First-principles data

r2SCAN run on P_Ge substitutional defect with 1 Ti, 2 Ge and 2 Si nearest neighbors at site 3 in plane 1 of Si0.5Ge0.5/a-Ti0.50(Si,Ge)0.50 interface sample 17 finished: volume increase due to the dopant = 4.97 Å³, energy remaining after the dopant is removed = 7e-05 eV, absolute residual volume change after dopant removal = 0.12 Å³
HSE06 (VASP, layers: 4) run on O2 on Mo(110) with 3/8 ML of preadsorbed O away from the pair finished: O2 dissociation barrier = 0.14 eV, reaction energy for dissociative O2 adsorption = -6.90 eV, work function Φ before O2 reaches the surface = 5.00 eV
kinetic Monte Carlo on the mean of r²SCAN and BEEF-vdW run on oxygen on Rh(111) at -2% strain, after 300 L of O2 at 600 K finished: θ_O = 0.44 ML
HSE06 run on P hop via Si2+–O–Si4+ (Si(111)/SiO2 interface, model A, crossing 5, θ(Si–O–Si) = 130°, ε = +0.4%) finished: migration energy barrier = 1.90 eV
the mean of r²SCAN and BEEF-vdW run on oxygen on a monolayer of Zn on Ru on Re(0001) at +3% strain finished: O adsorption energy at 1/4 ML coverage = -2.29 eV, ν(O–surface) at 1/4 ML coverage = 347 cm-1, energy to exchange the top two layers with adsorbed oxygen = 0.69 eV/atom
HSE06 run on Si diffusion across the Si³⁺-O-Si⁴⁺ bridge with its Si³⁺ replaced by N at the SiO2/Si(110) interface (model A, site 1, Si-O-Si bond angle 125°, strain -0.1%) finished: reaction energy of the hop = 4.14 eV, migration energy barrier = 4.14 eV
HSE06 (VASP, free layers: 2, k points: 12, layers: 4) run on O/Al(111) at -4.8% strain finished: differential adsorption energy of oxygen on going from 1/2 to 1 monolayer = -4.52 eV
CCSD(T) at the basis limit run on the insertion of Ga(OH) into H3Si-Cl finished: well depth of the reactant complex = 13.00 kJ/mol, barrier to insertion = 103.52 kJ/mol, reaction energy ΔE = -46.86 kJ/mol
HSE06 (VASP, unrelaxed, k points: 2) run on P substituting for Si in plane 2 (site 1, 4 Si neighbors) at the a-Ti0.33Si0.67/Si interface, sample 3 finished: energy change on segregation from the bulk = -0.68 eV, electron barrier height shift = -0.677 eV
r²SCAN (VASP, relaxed, k points: 4) run on boron incorporated interstitially in an amorphous Ti0.50Ge0.50 film contacting Ge (site 1 of sample 2, with 3 titanium and 5 germanium neighbors) finished: energy change on segregation from the bulk = 0.33 eV, electron barrier height shift = 0.07 eV, volume increase due to the dopant = 5.49 Å³
HSE06 (our DFT code, free layers: 3, k points: 12, layers: 7, spin orbit: False) run on chemisorbed O on 1 ML Ir/Pd(111) strained by +0.5% finished: O adsorption energy at 1/4 ML coverage = -2.57 eV, work function change at 1/4 ML = 0.30 eV
RPA (VASP) run on chemisorbed O on 1 ML Ni/Cu(111) strained by +3% finished: differential adsorption energy of oxygen on going from 1/2 to 1 monolayer = -0.41 eV